{"formula": "Bi2 Mn4 O9", "sg": "C2/c", "xc": "r2SCAN", "theoretical energy band gap [eV]": 0.6}
{"formula": "Hf4 Mn5 Ni1 Si2", "sg": "Amm2", "xc": "r2SCAN", "max. atomic moment [Bohr magnetons]": 2.81, "μ_0M_s [T]": 0.34, "magnitude of the spin polarization at the Fermi level [%]": 9, "E(lowest non-FM order) − E(FM) [meV per magnetic atom]": -47}
{"formula": "Pt1 Se4 Y2", "sg": "P-1", "xc": "r²SCAN+rVV10", "magnetic moment [Bohr magnetons per atom]": 0.0}
{"formula": "Ba1 Cu3 P1 Se5", "sg": "P2_1/m", "xc": "r2SCAN", "density [g/cm3]": 4.83, "energy above the lowest-energy combination of other phases [meV/atom]": 128, "atomisation energy per atom [eV per atom]": 3.55}
{"formula": "Si2 W5", "sg": "P4/nmm", "case": "no spin", "xc": "r2SCAN", "heat of formation [eV per atom]": -0.1}
{"formula": "Cu1 Hg2 Ni1 O4", "sg": "P2/c", "xc": "r2SCAN", "magnetic moment [Bohr magnetons per atom]": 0.0}
{"formula": "Mo1 Se3 Y1", "sg": "C2/m", "xc": "r²SCAN+rVV10", "heat of formation [eV per atom]": -1.4}
{"formula": "HfTi4Cu8Al3", "sg": "Pm-3m", "xc": "PBEsol", "magnetic moment [Bohr magnetons per atom]": 0.1}